Computed values

wurtzite aluminum phosphide [P6<sub>3</sub>mc], (11-20) in-plane biaxial strain of -2.4% / DFT (LDA) / lowest optical phonon at the zone centre (negative if imaginary): 90.39 cm⁻¹
zinc blende Si<sub>0.5</sub>Sn<sub>0.5</sub>, [111] axis strained uniaxially by +1% / revPBE / energy relative to the unstrained cell: 0.918 meV/atom / uniaxial stress, positive in tension: 1.022 GPa
Nb<sub>2</sub>Ti<sub>3</sub>N<sub>5</sub> [R-3m], (10-10) plane strained biaxially by +1.6%, remaining dimensions unchanged / PET-OMAD-S (machine-learned potential) / energy relative to the unstrained cell: 9.893 meV/atom / mean in-plane stress, positive in tension: 9.608 GPa
Mg<sub>3</sub>Se<sub>2</sub>Te [P3m1], (0001) in-plane biaxial strain of +1.5% / PET-OMat-S (machine-learned potential) / energy relative to the unstrained cell: 2.691 meV/atom / mean in-plane stress, positive in tension: 0.965 GPa
SiGa [Fm-3m] / SevenNet-0 (machine-learned potential) / formation energy: 0.14 eV per atom
Zr<sub>2</sub>CN [R-3m], (0001) in-plane biaxial strain of +1.5% / DFT-PBE / density of states within about 0.2 eV of the Fermi level: 0.256 states/eV per atom / mean Fermi velocity: 8.023 10⁵ m/s
rock salt vanadium carbide [Fm-3m] / RPBE (remark: without LO-TO splitting) / highest zone-center phonon: 527 cm⁻¹
HfAl<sub>2</sub>CaO<sub>6</sub> [Imm2], [100] axis strained uniaxially by +2.4% / DFT-PBEsol / hole mass (harmonic mean over directions): 1.259 m_e / energy relative to the unstrained cell: 4.675 meV/atom / uniaxial stress, positive in tension: 6.545 GPa
ReMo<sub>3</sub>S<sub>8</sub> [Pmm2], (010) in-plane biaxial strain of -3% / GFN1-xTB (tight binding) (remark: doubtful: it relaxed to a cell whose proportions differ from the given one's by over 8%) / volume: 16.8 Å³ per atom
Ni<sub>3</sub>PtFe<sub>8</sub> [P-3m1], [0001] axis strained uniaxially by -0.75% / EAM (force field) / energy relative to the unstrained cell: 0.480 meV/atom / uniaxial stress, positive in tension: -1.775 GPa
ruthenium dioxide [P4<sub>2</sub>/mnm] / DFT-PBEsol / formation energy: -1.16 eV per atom; vs measured: formation enthalpy = -305 kJ/mol
In<sub>5</sub>Fe<sub>5</sub>Zr<sub>4</sub>Sc [R3m] / DFT-PBE / volume: 20.5 Å³ per atom